First-principles data

(100) MnP-type PtGe surface, 5.7 Å slab by PET-MAD-S 1.6 (machine-learned potential) -> surface formation energy 1.29 J/m²
(100) orthorhombic WMo surface [Cmmm], 6.3 Å slab by DFT-PBEsol -> electron work function 4.09 eV
quaternary Heusler VFeCoAl [F-43m] by AM05 -> total magnetic moment per atom 0.23 μB per atom
hexagonal ThRu3B2 [P6/mmm], neutral Ru vacancy (V_{Ru}), simulation box of 36 atoms by r2SCAN+D3(BJ)-ATM -> density of states within about 0.4 eV of the Fermi energy 0.594 states/eV per atom
1T-TiSe2 [P-3m1], isolated sheet, 1-layer slab by DFT (LDA) (remark: doubtful) -> electron work function 5.50 eV
Ta2W2Se5Te3 [P3m1], neutral Te-on-W antisite (next to 6 Se), 36-atom cell, from the pure elements by PET-OMat-S (machine-learned potential) (remark: doubtful: it includes the strain energy of another functional's geometry) -> formation energy 4.01 eV
monoclinic GeSiO4 [Cc] by HSE06@PBE -> theoretical band gap 6.23 eV
tetragonal perovskite PbTiO3 by DFT-PBE -> theoretical largest energy gap near the Fermi level 1.923 eV, theoretical energy of the lowest unoccupied state relative to the highest occupied state 1.923 eV
(100) tetragonal ZrO2 surface [P42/nmc], 10.9 Å slab by HSE06@PBE -> theoretical minimum direct band gap 5.522 eV; vs experimental value: ZrO2 (tetragonal, P42/nmc): smallest direct gap 5.87 eV (film, nanostructure, 5 nm layers in Al2O3 nanolaminate, Al2O3 absorption subtracted, optical transmission and reflection)
(100) monoclinic Ni2GeSi surface [P21], 4.7 Å slab by DFT-PBE -> density of states within about 0.2 eV of the Fermi energy 0.414 states/eV per atom
KF [Fm-3m] by DFT-PBEsol -> theoretical minimum direct band gap 6.190 eV; vs experimental value: band gap 10.8 eV
HgSb2O6 [P-31m] by HSE06@PBE -> theoretical largest energy gap near the Fermi level 1.954 eV, theoretical energy of the lowest unoccupied state relative to the highest occupied state 1.954 eV
CsK3I2Br2 [I4/mmm] by vdW-DF -> atomic volume 45.5 Å³ per atom
Bi2S3, P on the S site (P_{S}) (3-fold site) in a sheet, x_P = 4.76% by DFT-HSE06 -> ionisation energy 6.72 eV
BiSbS3 [R3m] by DFT (LDA) -> E_form -0.39 eV atom⁻¹
LaScAl2O6 [Imm2], (100) surface, 8.0 Å film by DFT-PBE -> ionisation energy 6.23 eV
CSi2 [P3m1] by DFT (LDA) -> density of states within about 0.4 eV of the Fermi energy 0.183 states/eV per atom
monoclinic Mg2Zn2SSeTe2 [Pm] by DFT-PBEsol -> average electron effective mass 0.15 m₀
Cd4S3Se [Cm], (010) surface, 6.4 Å film by PBE+D3 -> ionisation energy 5.88 eV
monoclinic Ga4PAs2Sb [Cm] by DFT-PBE -> compression modulus 59 GPa
(001) cubic NaTl surface [Fd-3m], 9.3 Å slab by AM05 (remark: doubtful: it includes the strain energy of another functional's geometry) -> surface formation energy 0.39 J/m²
KNi2S2 [I4/mmm], (101) surface, 11.0 Å film by DFT-PBE -> electron work function 4.22 eV
cubic K4Br3Cl [Im-3m], neutral Br vacancy (V_{Br}), simulation box of 32 atoms by DFT-PBEsol -> total magnetic moment per cell 1 μ_B, largest on-site spin moment 0.016 μ_B
monoclinic Th2SeS5 [Pm], isolated sheet, 2 layers thick by HSEsol -> theoretical minimum direct band gap 2.774 eV
monoclinic Nb2W2CN3 [Pm] by DFT-PBE -> density of states within about 0.4 eV of the Fermi energy 0.223 states/eV per atom
orthorhombic P [Cmce], neutral P self-interstitial (P_{i}), 48-atom host supercell, chemical potentials taken from the elemental phases by DFT-r2SCAN (remark: doubtful: it includes the strain energy of another functional's geometry) -> formation energy 3.04 eV
(11-20) rhombohedral Al2PAs surface [R3m], 3.9 Å slab by DFT-PBEsol -> average nearest-neighbor distance 2.332 angstrom, geometric slab thickness excluding atomic radii 2.567 angstrom, min. internuclear distance 2.298 angstrom
(001) monoclinic TiMoAl4 surface [C2/m], 18.1 Å slab by optB88-vdW -> electron work function 4.44 eV
orthorhombic SrCu2Sb2 [Cmme], Ag on the Cu site (Ag_{Cu}) (5-fold site), 1 of 12 replaced by DFT-PBE -> substitution energy E_sub 0.14 eV
rutile GeO2 [P42/mnm] by HSE06@PBE -> theoretical minimum direct band gap 3.541 eV; vs experimental value: band gap 4.68 eV (rutile)
rhombohedral PbSnSe2 [R-3m], neutral Pb antisite on the Sn site (Pb_{Sn}), 28-atom host supercell, chemical potentials taken from the elemental phases by DFT-r2SCAN (remark: doubtful: it includes the strain energy of another functional's geometry) -> formation energy -0.51 eV
C40 CrSi2 [P6222] by DFT-HSE06 -> theoretical minimum direct band gap 1.599 eV; vs experimental value: smallest direct gap 0.67 eV (optical absorption)